Simulation summary

According to r2SCAN+rVV10, a C atom (in C3H8ClOSi; bonded to 2 H and 2 C) of the adsorbed product of the step O-Si(nPr)Cl2* + H2O → O-Si(nPr)Cl(OH)* + HCl (earlier: Si(nPr)Cl3 binds at O-H and loses Cl as HCl) on amorphous SiO2 with 4.1 OH per nm² (coverage 0.69 per nm²) (remark: one small patch, and a learned potential made the glass; the surface is metastable, as it has a lower form; the product may have lower forms) has a carbon–hydrogen bond length of 1.09 angstrom, a min. C-C bond distance of 1.52 angstrom, a max. C-C bond distance of 1.54 angstrom and a height relative to the topmost heavy atom of the surface before adsorption of 1.4 angstrom.